First-principles data

[AM05] AuBe5-type Ni5Zr (F-43m), neutral Ni antisite on the Zr site (NiZr), calculated in a cell of 24 atoms: M_tot per cell = 1.897 Bohr magnetons, largest single-site spin moment (m_max) = 0.318 Bohr magnetons
[optB88-vdW] Mo2SSe3 (P3m1), P substituting for S (PS) (site 2 of 2), substitution level 1/6 (remark: doubtful): M_tot per cell = 0.356 Bohr magnetons, largest single-site spin moment (m_max) = 0.111 Bohr magnetons